tetragonal WFeCo2 [P4/mmm, tetragonal] / r2SCAN / ε_1 at 633 nm: 3.1 / dielectric loss factor ε″ at 633 nm wavelength: 50
trigonal PuCm2O6 [P-3m1, trigonal] / r2SCAN / distance between the nearest plutonium and oxygen atoms: 2.11 Å / minimum Cm–O interatomic distance: 2.35 Å
SrMg2CoH8 [P-3m1] / r2SCAN / total magnetic moment per atom: 0.00 μ_B/atom
RaCuTe2O7 [Ama2] / r2SCAN / total magnetic moment per atom: 0.00 μ_B/atom
orthorhombic RuAuAl2 [Cmmm, orthorhombic], Mössbauer signal from 99Ru nuclei / r2SCAN / isomeric shift of ruthenium referred to Ru metal: -0.55 mm/s / quadrupolar coupling constant at the Ru nucleus: -0.27 mm/s / ruthenium electric field gradient (V_zz): -3.51 ×10²¹ V/m² / Ru quadrupolar asymmetry parameter η_Q: 0.71
trigonal Tl3Mg2NiF9 [P-3m1, trigonal] / r2SCAN+U / n-type DOS effective mass: 7.2 m_e / conduction band effective density of states N_c at 300 K: 4.9e+20 per cm³ / splitting between the lowest CB and the next like-spin CB: 0.00 eV / m_h*: 1.9 m_e / valence band DOS mass: 6.9 m_e / effective density of states in the valence band at 300 K: 4.6e+20 per cm³
SrP2O6 [P21/c] / r2SCAN / elastic tensor component C11: 107 GPa / elastic tensor component C12: 30.2 GPa / elastic tensor component C13: 24.4 GPa / elastic tensor component C22: 90.6 GPa / elastic tensor component C23: 29.9 GPa / elastic tensor component C33: 80.6 GPa
rhombohedral Ba2Pd6ZnP [R-3m, rhombohedral] / r2SCAN / mean imaginary part of the interband dielectric function from 800 to 2500 nm: 24